DFT results

Calculations on Ru solute in vanadium(III) nitride (VN) (space group P-6m2) (chemical potentials bounded by the elemental phases or spontaneous vacancy formation, competing compounds not considered) with r2SCAN (remark: this method missed its lab check) yield an activation energy for V-vacancy-mediated diffusion at equilibrium under V-rich conditions, referenced to the most stable site of 6.96 eV and an equilibrium E_a for V-vacancy-assisted diffusion from the ground-state site, N-rich of 4.25 eV.